According to r2SCAN+rVV10, C₁₈H₁₄N₂O₅ [#36] has an electron band mass of 6.50 m0.

At the r2SCAN+rVV10 level, Ba₂YGeS₅ [#36] shows a V/N of 26.4 Å³/atom.

At the r²SCAN level, Cu₂MoO₅ (copper molybdenum oxide) [#12] shows an electron effective mass m* along a direction tilted 19° from the reciprocal axis a* of 6.2 m0, an electron effective mass along the b axis of 7.0 m0 and an electron effective mass along a direction 19° from [001] of 11 m0.

According to r²SCAN, Cu₆Zn₆In intermetallic [#71] has a lightness (L*) of 92, a CIELAB a* (+ red, − green) of 0.00, a CIELAB b* of 3 and a chroma C* of 3.

At the r2SCAN+U level, gamagarite (Ba₂FeV₂O₈(OH)) shows an average Bader volume per Ba atom of 23.3 Å³, an average Bader volume per Fe atom of 7.7 Å³, an average Bader volume per V atom of 7.4 Å³, an average Bader volume per O atom of 15.0 Å³ and an average Bader volume per H atom of 1.7 Å³.

According to r2SCAN+rVV10, C₁₅H₁₅ClN₄O₄ [#2] has a mean Bader effective charge QB of C of 0.26 e, a mean Bader effective charge QB of H of 0.12 e, a mean Bader effective charge QB of O of -0.87 e, a mean Bader effective charge QB of N of -0.51 e and a mean Bader effective charge QB of Cl of -0.21 e.

At the r²SCAN level, Sr₂PtZn₇ intermetallic [#115] shows a DOS(EF) of 0.45 per eV per atom.

According to HSE, Sr₃CdTa₂O₉ (strontium cadmium tantalum oxide) [#5] has a theoretical bandgap of 5.27 eV.